DFT results

Crystal	Symmetry	Method	Volume [A^3/atom]
CaHf$_4$N$_6$	#63	PBEsol	12.4
Ag$_6$(TeO$_6$)(O$_2$)	#148	r²SCAN	13.9
MgZn$_2$Mo$_2$O$_9$	#11	r²SCAN	14.6
NaSr$_3$Th$_2$Cu$_5$Si$_5$	#160	r²SCAN+rVV10	22.9